Calculated properties

| Compound | Symmetry | Case | Method | Remark | Surface energy [J/m2] |
|---|---|---|---|---|---|
| Sr5Sn2 | #15 | (001) slab, 12.6 Å film | DFT (r2SCAN) | - | 0.6 |
| RuNi4Al5 | #12 | (110) slab, 7.7 Å film | hybrid DFT (HSE06) | doubtful: it includes the strain energy of another functional's geometry | 2.0 |
| BaIn2Te4 | #97 | (100) slab, 4.2 Å film | DFT-PBEsol | - | 0.2 |
| Ba2SrS3 | #164 | (10-10) slab, 3.8 Å film | DFT (LDA) | doubtful: it includes the strain energy of another functional's geometry | 0.8 |
| wurtzite magnesium monosulfide | - | (11-20) slab, 10.1 Å film | hybrid DFT (HSE06) | - | 0.6 |
| NbVMo2 | Fm-3m | (110) surface, 6.6 Å film | DFT-PBEsol | - | 3.0 |
| TaAu5 | C2/m | (100) surface, 11.9 Å film | r2SCAN+SOC | doubtful: it includes the strain energy of another functional's geometry | 1.0 |
| CoCuAl5 | #160 | (11-20) slab, 5.6 Å film | DFT-PBEsol | - | 1.4 |
| In2MnNiO6 | #14 | (010) slab, 8.0 Å film | PBEsol+U | doubtful: it includes the strain energy of another functional's geometry | 1.6 |
| Ag5Cu | P4/mmm | (110) surface, 6.0 Å film | DFT (r2SCAN) | - | 1.1 |
| SrAg3Ga2 | #12 | (110) slab, 12.4 Å film | PET-MAD-S 1.6 (machine-learned potential) | - | 0.9 |
| CoAl5 | #164 | (10-10) slab, 7.3 Å film | MACE-MPA-0 (machine-learned potential) | - | 1.1 |
| VGe2O6 | #15 | (001) slab, 5.2 Å film | hybrid DFT (HSE06) | doubtful: it includes the strain energy of another functional's geometry | 1.3 |
| RhPt2Pd8 | C2/m | (001) surface, 11.8 Å film | r2SCAN+SOC | doubtful: it includes the strain energy of another functional's geometry | 2.0 |
| Au2Sn | #139 | (101) slab, 10.2 Å film | DFT-PBEsol | - | 0.8 |
| RhCo3Ni2 | #156 | (11-20) slab, 5.1 Å film | vdW-DF-C09 | doubtful: it includes the strain energy of another functional's geometry | 3.2 |